InGaZnO4 in P2/m, no. 10, N–Li defect pair (N_O–Li_Zn), Ga and Zn ordered in rows, charge +1, spin 1/2, on the O site with 2 Ga and 2 Zn at a mean 2.03 Å, about C1 symmetry, nucleus: Li with 4 O at 1.85 to 2.05 Å, part of the defect, 3.1 Å from the atom with the most spin by HSE06 hybrid DFT (remark: this charge is never the stable one) => ⁷Li principal hyperfine coupling constant of smallest magnitude -0.60 MHz, intermediate-magnitude principal value of the ⁷Li hyperfine tensor -0.83 MHz, largest-magnitude principal value of the ⁷Li hyperfine tensor 1.22 MHz